First-principles data

CuF5Hg (P-1), V_F[0] defect (next to 2 Cu), 28-atom host supercell, chemical potentials taken from the elemental phases | hybrid DFT (HSE06) (remark: doubtful: it includes the strain energy of another functional's geometry) | E_f: 1.50 eV
C2N4Nb5Ti (P1), O_C defect (next to 6 Nb), 1 of 8 replaced | hybrid DFT (HSE06) | N(E) within ~0.4 eV of E_F: 0.288 states/eV per atom
ordered Ga0.5Al0.5Cl2 (P21/c), Se_Cl defect (site 2 of 4), 1 of 16 replaced | rVV10 | substitutional energy: 2.75 eV
thallium(I) metaphosphate (TlPO3) (P21/c), (001) face, 18.1 Å thick film | hybrid DFT (HSE06) | calculated direct band gap: 5.293 eV
As3B5InP3 (Cm), V_As[0] defect (next to 4 B), 36-atom host supercell, chemical potentials taken from the elemental phases | PET-MAD-S 1.6 (machine-learned potential) | E_f: 4.29 eV
Fe2MnNi3(100) slab (P4/nmm), 5.2 Å thick film | DFT-LDA | E_vac − E_F: 4.66 eV
ordered K0.5Na0.5Li2AgI4 (Cm) | DFT (PBEsol) | average electron effective mass: 0.33 m0
Au2Ge2La (I4/mmm), Ag_Au defect, 1 of 10 replaced | hybrid DFT (HSE06) | N(E) within ~0.4 eV of E_F: 0.223 states/eV per atom